r2SCAN meta-GGA gives HgNb3S6 in P-6m2, no. 187 a ρ_calc of 5.30 g/cm³, an E_hull (compound itself excluded from the hull) of 39 meV/atom, an E_coh of 4.81 eV per atom and a density of states at the Fermi energy of 0.50 per eV per atom.

rev-vdW-DF2 predicts that GaAlS2 in P3m1, no. 156 has a formation energy from the elements of -0.8 eV per atom.